- Al2PAs (P3m1), -1% equibiaxial strain in (0001): DFT (r2SCAN) computed E_g (direct) 2.570 eV